First-principles data

## Hf$_{4}$NiSi (space group #97)
r2SCAN meta-GGA results
formation energy: -0.5 eV per atom

## CaGa$_{6}$Te$_{10}$ (space group #5)
r2SCAN+rVV10 results
formation energy: -0.6 eV per atom

## GeIn$_{2}$SiSr (space group #156)
r2SCAN meta-GGA results
formation energy: -0.3 eV per atom

## F$_{12}$K$_{2}$OZr$_{3}$ (space group #166)
r2SCAN meta-GGA results
formation energy: -3.9 eV per atom